Computed values

Si2GeO6 in C2 by BLYP (remark: doubtful: it includes the strain energy of another functional's geometry) => formation energy referenced to the P3221 phases of SiO2 and GeO2 13.23 meV/atom